Simulation summary

* SrZrWO₆ (space group P312, trigonal): HSE06 calculated VBM–CBM gap 5.08 eV
* ZrPd₆Ga (space group Amm2, orthorhombic): PET-OMat-S (machine-learned potential) mean atomic volume 15.8 Å³/atom
* VPd₆In (space group P4/mmm, tetragonal): GGA-PBEsol mean atomic volume 14.8 Å³/atom
* ordered Sn₀.₅Ge₀.₁₂₅Si₀.₃₇₅ (space group P3m1, trigonal): r²SCAN enthalpy of formation 0.24 eV/atom